{"compound": "lead yttrium telluride (Pb3YTe4)", "space_group": "Cmmm", "method": "PBEsol", "lowest zone-centre optic mode frequency (negative when imaginary) [cm-1]": 18.89}
{"compound": "CH3N3O2S", "space_group": "P-1", "system": "at 0.5 GPa", "method": "rVV10", "lowest zone-centre optic mode frequency (negative when imaginary) [cm-1]": 53.11}
{"compound": "cadmium magnesium telluride (Cd5Mg2Te7)", "space_group": "R3m", "method": "MACE-MPA-0 (machine-learned potential)", "lowest zone-centre optic mode frequency (negative when imaginary) [cm-1]": 15.58}
{"compound": "iron nickel boride (FeNi7B4)", "space_group": "Cmm2", "method": "PET-OMat-S (machine-learned potential)", "lowest zone-centre optic mode frequency (negative when imaginary) [cm-1]": 109.2}
{"compound": "Pd3Sn4 intermetallic", "space_group": "R-3m", "method": "PET-MAD-S 1.6 (machine-learned potential)", "lowest zone-centre optic mode frequency (negative when imaginary) [cm-1]": 61.12}
{"compound": "In4P", "space_group": "P-3m1", "method": "PET-MAD-S 1.6 (machine-learned potential)", "lowest zone-centre optic mode frequency (negative when imaginary) [cm-1]": 27.75}
{"compound": "magnesium mercury zinc selenide (Mg2Hg2ZnSe5)", "space_group": "I-4m2", "method": "PET-MAD-S 1.6 (machine-learned potential)", "lowest zone-centre optic mode frequency (negative when imaginary) [cm-1]": 20.53}
{"compound": "C7H10NO5P", "space_group": "P-1", "method": "r2SCAN+D3(BJ)", "lowest zone-centre optic mode frequency (negative when imaginary) [cm-1]": 50.83}
{"compound": "LaMnSbO6", "space_group": "P312", "method": "PBEsol", "lowest zone-centre optic mode frequency (negative when imaginary) [cm-1]": 121.8}
{"compound": "ZrRhAl intermetallic", "space_group": "P-62m", "method": "r2SCAN", "lowest zone-centre optic mode frequency (negative when imaginary) [cm-1]": 98.17}
{"compound": "calcium gold oxide (Ca4AuO5)", "space_group": "I4/m", "method": "MACE-MPA-0 (machine-learned potential)", "lowest zone-centre optic mode frequency (negative when imaginary) [cm-1]": 93.11}
{"compound": "Ni2AuIn intermetallic", "space_group": "F-43m", "method": "MACE-MPA-0 (machine-learned potential)", "lowest zone-centre optic mode frequency (negative when imaginary) [cm-1]": 97.86}
{"compound": "PdAuIn intermetallic", "space_group": "Imma", "method": "PET-OMat-S (machine-learned potential)", "lowest zone-centre optic mode frequency (negative when imaginary) [cm-1]": 27.51}
{"compound": "sodium magnesium aluminum selenide (NaMg2AlSe4)", "space_group": "I-42m", "method": "PET-OMat-S (machine-learned potential)", "lowest zone-centre optic mode frequency (negative when imaginary) [cm-1]": 63.21}
{"compound": "MgInAlTe4", "space_group": "I-4", "method": "PET-OMAD-S (machine-learned potential)", "lowest zone-centre optic mode frequency (negative when imaginary) [cm-1]": 53.06}
{"compound": "nickel gold silver antimonide (Ni2AuAgSb4)", "space_group": "P2/m", "method": "PET-OMat-S (machine-learned potential)", "lowest zone-centre optic mode frequency (negative when imaginary) [cm-1]": 49.27}
{"compound": "copper cadmium fluoride (CuCdF5)", "space_group": "C2/m", "method": "SevenNet-0 (machine-learned potential)", "lowest zone-centre optic mode frequency (negative when imaginary) [cm-1]": 78.14}
{"compound": "strontium vanadium oxide (SrV10O15)", "space_group": "Cmce", "system": "+2% [010] uniaxial strain", "method": "r2SCAN", "remark": "doubtful", "lowest zone-centre optic mode frequency (negative when imaginary) [cm-1]": 38.59}
{"compound": "C10H4Cl5NO2S", "space_group": "P-1", "system": "-3% [001] uniaxial strain", "method": "r2SCAN+D3(BJ)", "lowest zone-centre optic mode frequency (negative when imaginary) [cm-1]": 32.93}
{"compound": "Mg2Y3Tl intermetallic", "space_group": "P-3m1", "method": "WC", "lowest zone-centre optic mode frequency (negative when imaginary) [cm-1]": 58.38}
{"compound": "lutecium", "space_group": "P6_3/mmc", "system": "-1.5% [11-20] uniaxial strain", "method": "r2SCAN", "lowest zone-centre optic mode frequency (negative when imaginary) [cm-1]": 67.87}
{"compound": "cadmium aluminum telluride (Cd2Al2Te5)", "space_group": "P-3m1", "method": "MACE-MPA-0+D3(BJ) (machine-learned potential)", "lowest zone-centre optic mode frequency (negative when imaginary) [cm-1]": 16.70}
{"compound": "RuF2I2", "space_group": "Cmmm", "method": "rVV10", "remark": "not the ground state", "lowest zone-centre optic mode frequency (negative when imaginary) [cm-1]": 95.65}
{"compound": "MgSn2Bi2 intermetallic", "space_group": "R-3m", "method": "PET-MAD-S 1.6 (machine-learned potential)", "lowest zone-centre optic mode frequency (negative when imaginary) [cm-1]": 49.34}
{"compound": "Y2TiPd6 intermetallic", "space_group": "P6/mmm", "method": "PBEsol", "lowest zone-centre optic mode frequency (negative when imaginary) [cm-1]": -70.97}
{"compound": "Rb2Sb2OSe3", "space_group": "P1", "method": "MACE-MPA-0 (machine-learned potential)", "lowest zone-centre optic mode frequency (negative when imaginary) [cm-1]": 29.34}
{"compound": "Hf3Ni", "space_group": "Cmcm", "method": "PBEsol", "lowest zone-centre optic mode frequency (negative when imaginary) [cm-1]": 53.04}
{"compound": "Ga13C2", "space_group": "R-3m", "method": "PBEsol", "lowest zone-centre optic mode frequency (negative when imaginary) [cm-1]": 55.52}
{"compound": "W2CoPt2Si4", "space_group": "P3m1", "method": "SevenNet-l3i5 (machine-learned potential)", "lowest zone-centre optic mode frequency (negative when imaginary) [cm-1]": 55.74}
{"compound": "Na2GeN2", "space_group": "C2/m", "method": "PBEsol", "lowest zone-centre optic mode frequency (negative when imaginary) [cm-1]": 96.35}
{"compound": "gallium oxide (Ga6O)", "space_group": "R-3m", "method": "PET-OMAD-S (machine-learned potential)", "lowest zone-centre optic mode frequency (negative when imaginary) [cm-1]": 72.71}
{"compound": "La3LuCo4Sn2 intermetallic", "space_group": "Amm2", "method": "PET-OMat-S (machine-learned potential)", "lowest zone-centre optic mode frequency (negative when imaginary) [cm-1]": 45.98}